DFT results

formula; symmetry; case; method; remark; result; experimental value
BaSrPt2Al3; Cm; -; HSE06; doubtful: it includes the strain energy of another functional's geometry; formation enthalpy -0.87 eV per atom; -
COSe; R3m; on the lattice of COS; DSH; -; calculated electronic band gap 6.98 eV; -
PbCrF6; R-3m; -; optB88-vdW+U; -; net magnetic moment μ 0.25 μB/atom; -
CoAg5; Cmmm; -; SevenNet-l3i5 (machine-learned potential); not the ground state; K0 120 GPa; -
In3GaP2As2; Cmm2; -; r2SCAN0; -; calculated electronic band gap 1.89 eV; -
CaZnCdWO6; R3; -; HSE06; -; "ρ_calc 6.530 g/cc; average nearest-neighbor distance ⟨dNN⟩ 1.974 Å; cell parameter a 5.456 Å; unit cell dimension c 14.73 Å; avg. NN distance at the W site (6 neighbors) 1.934 Å"; -
Sb2SO6; Ccce; on the lattice of Sb2SeO6; HSE06; -; "E_onset (α = 10 μm⁻¹) 4.073 eV; R(589 nm) 14.50 %; real part of the complex refractive index at 589 nm 2.230; absorption index k at 589 nm 0.000; real part of the complex refractive index at 193 nm 2.280; absorption index k at 193 nm 1.387"; -
In4GaScP6; Pmm2; -; r2SCAN; -; direction-averaged hole mass mh (harmonic mean) 0.332 m_e; -
Ti3Co2Cu; P4/mmm; -; HSEsol; -; "electronic density of states near the Fermi level (within about 0.2 eV) 0.843 states/eV per atom; second-order elastic constant C11 93.44 GPa; second-order elastic constant C12 302.7 GPa; second-order elastic constant C13 173.2 GPa; second-order elastic constant C33 231.1 GPa; second-order elastic constant C44 54.73 GPa"; -
Au2Zn3Ga3; R32; -; r2SCAN; -; formation enthalpy -0.09 eV per atom; -
SnPbGe3Si; Cc; -; SevenNet-0 (machine-learned potential); -; K0 49 GPa; -
Nb2RuTi3; P63/mmc; -; HSE06; without LO-TO splitting; maximum zone-center phonon frequency (no LO-TO splitting) 402 cm^-1; -
Ga5Al3TeSe7; P3m1; -; HSE06+D3; -; atomic volume 25.9 Å^3/atom; -
Heusler TaCo2Al; -; -; OFR2; -; net magnetic moment μ 0.50 μB/atom; saturation moment per atom 0.375 μB (L2_1)
Ba2TiTaO6; Fm-3m; -; v2-sregTM; -; electronic density of states near the Fermi level (within about 0.2 eV) 0.226 states/eV per atom; -
Hf4RhCu; Cmmm; -; LDA; -; formation enthalpy -0.39 eV per atom; -